Within a mean-field microkinetic model on RPBE//rev-vdW-DF2 (worse than guessing on published processes), thermal atomic layer deposition of Ru on Ru(10-15) using Ru(EtCp)2 and CH3OH (doses: 10 Pa for 2 s then 100 Pa for 10 s, with 5 s purges) (remark: this model missed its lab check; every site acts as a step edge in the model; the precursor already loosens a ligand as it lands; the model has no sink for the precursor's carbon, so any that stays limits growth; no growth of Ru, with solid C favoured; that may be false, as this functional puts deposition too far uphill; not yet steady) is found to have a net Ru growth per cycle at 100 °C of 0.0063 atoms/nm².